First-principles data

amorphous InGaZnO4 cooled from the melt at 270 K/ps, O atom (bonded to 1 Ga and 3 Zn; 3.07 Å from the defect) at an O vacancy (charge +2; the missing O was bonded to 1 In, 1 Ga and 2 Zn; nearest metals In at 2.2 Å, Ga at 2.4 Å, Zn at 2.4 Å, Zn at 2.5 Å and In at 3.6 Å) | r2SCAN (remark: not checked against measurements; a learned potential made the glass; without the cell's charged background, about 0.2 eV higher per unit of positive charge; with the core hole its sign may differ) | initial-state O 1s binding-energy shift (relative to its element's mean in the defect-free film): 0.40 eV | initial-state O 1s binding-energy shift (relative to the same atom without the defect): 0.17 eV